First-principles data

crystal & case & functional & remark & result \\
\hline
a-Si3N4 with NH2 and NH surface densities of 4.3 and 4.3 nm⁻² & band of the bend of NH bonded to two Si (one mode per cell) at the reacting site before the step N-H* + SiMe3(NMe2) → N-SiMe3* + HNMe2, 1.2 nm² supercell & DFT (PBEsol) & such values missed their lab check in r2SCAN+rVV10; one small patch, and a learned potential made the glass & ν̃_harm 951 cm-1 \\
α-cristobalite SiO2(101) with 4.9 single silanols per nm² & band of the O-H stretch of hydrogen-bonded OH bonded to Si (one mode per cell) at the reacting site after the step O-HfCl3* + MeNH2 → O-HfCl2(NHMe)* + HCl (earlier: HfCl4 binds at O-H and loses Cl as HCl), 1.6 nm² cell & DFT (PBEsol) & such values missed their lab check in r2SCAN+rVV10; another conformer than in r2SCAN+rVV10; the product may have lower forms & ν̃_harm 2745 cm-1 \\
Si(100)-(2×1), with one H on each dimer atom & gain peak (mostly the antisymmetric deformation of CH3 bonded to C; the higher in wavenumber of 2 such) in the infrared difference spectrum (after less before, reacting groups only, field normal to the surface, 20 cm-1 line width) of the step Si-H* + Hf(NEt2)4 → Si-Hf(NEt2)3* + HNEt2, 1.2 nm² cell & r2SCAN+rVV10 & the product may have lower forms & ν̃_harm 1491 cm-1 \\
bare (110)-oriented Mo & band of the rock of CH3 bonded to Mo and Si (the lower in wavenumber of 2 such; 3 modes per cell) at the reacting site before the step F* + SiMe3* → SiMe3F (earlier: SiMe3F dissociates at its bond to F), 1.1 nm² supercell & rev-vdW-DF2 & such values missed their lab check in r2SCAN+rVV10 & intensity-weighted average harmonic wavenumber 725 cm-1 \\
hydroxylated α-Al2O3(0001), with 15.3 bridging OH per nm² & band of the antisymmetric deformation of CH3 bonded to Si (6 modes per cell) at the reacting site before the step O-SiMe3* + AlMe3 → O-AlMe2* + SiMe4 (earlier: SiMe3(NMe2) binds at O-H and loses NMe2 as HNMe2), 1.4 nm² cell & r2SCAN+rVV10 & such values missed their lab check in r2SCAN+rVV10 & intensity-weighted average harmonic wavenumber 1484 cm-1; harmonic vibrational frequency upon H-to-D isotopic substitution 1071 cm-1 \\
a-InGaZnO4 surface at a coverage of 6.9 OH/nm² & band of the bend of OH bonded to Ga and In (the 2nd highest in wavenumber of 4 such; one mode per cell) at the reacting site after the step O-H* + O-WF5* → (O)2WF4* + HF (earlier: WF6 binds at O-H and loses F as HF), 1.2 nm² supercell & rev-vdW-DF2 & such values missed their lab check in r2SCAN+rVV10; one small patch, and a learned potential made the glass; the product may have lower forms & ν̃_harm 1031 cm-1 \\
(001) facet of monoclinic HfO2 hydroxylated to 7.6 bridging OH sites per nm² & band of the O-H stretch of OH bonded to three Hf (one mode per cell) at the reacting site before the step O-H* + O-HfCl3* → (O)2HfCl2* + HCl (earlier: HfCl4 binds at O-H and loses Cl as HCl; one surface proton had also moved), 1.1 nm² supercell & r2SCAN+rVV10 & such values missed their lab check in r2SCAN+rVV10 & ν̃_harm 3714 cm-1; Morse estimate of the anharmonic vibrational wave number 3522 cm-1; harmonic vibrational frequency upon H-to-D isotopic substitution 2703 cm-1 \\
bare Ir(111) & band of the C-C stretch of CH bonded to two C and Ir (mixed with the bend of CH bonded to two C and Ir; the 2nd highest in wavenumber of 3 such; one mode per cell) at the reacting site after the step RuCp2 → Ru(C5H5)* + C5H5*, 1.0 nm² cell & DFT (PBEsol) & such values missed their lab check in r2SCAN+rVV10; the product may have lower forms & ν̃_harm 1249 cm-1 \\
(0001)-oriented hexagonal La2O3 with a hydroxylated surface (OH coverage: 10.0 nm⁻²) & band of the O-H stretch of OH bonded to two La (one mode per cell) at the reacting site after the step O-H* + MoO2Cl2 → O-MoO2Cl* + HCl, 1.2 nm² supercell & DFT (PBEsol) & such values missed their lab check in r2SCAN+rVV10; one of several forms of this termination; the product may have lower forms & ν̃_harm 3711 cm-1 \\
hydroxylated tetragonal SrTiO3(001), SrO-ended, with 3.3 OH that bridge two Sr and 3.3 lattice OH per nm² & band of the bend of OH bonded to two Sr (mixed with the Ti-O stretch of OH bonded to two Sr and Ti; skeletal bend at OH bonded to two Sr and Ti; 5 modes per cell), 1.2 nm² cell & rev-vdW-DF2 & such values missed their lab check in r2SCAN+rVV10; the real surface's full reconstruction is left out & intensity-weighted average harmonic wavenumber 471 cm-1 \\
Ge(100)-(2×1), with one H on each dimer atom & band of the Ge-H stretch of GeH bonded to three Ge (one mode per cell) at the reacting site before the step Ge-H* + Hf(NEtMe)4 → Ge-NEtMe* + HfH(NEtMe)3, 1.3 nm² cell & r2SCAN+rVV10 & - & ν̃_harm 2057 cm-1; Morse estimate of the anharmonic vibrational wave number 1976 cm-1; harmonic vibrational frequency upon H-to-D isotopic substitution 1464 cm-1 \\
Ru(0001), with a quarter layer of O in hcp hollows (2×2) & band of the Hf-N stretch of N bonded to two C, Hf and Ru (mixed with the skeletal bend at N bonded to two C, Hf and Ru; one mode per cell) at the reacting site after the step Hf(NMe2)4 → Hf(NMe2)3* + NMe2*, 1.0 nm² cell & r2SCAN+rVV10 & such values missed their lab check in r2SCAN+rVV10; the product may have lower forms & ν̃_harm 524 cm-1; harmonic vibrational frequency upon H-to-D isotopic substitution 465 cm-1 \\